Simulation summary

* Au3NiO6 (C2/c, #15): r2SCAN+U formation energy per atom -0.38 eV per atom
* moissanite-6H (SiC): r²SCAN optical dielectric constant calculated with r2SCAN 6.61; vs lab value: electronic permittivity 6.7 (6H, 300 K)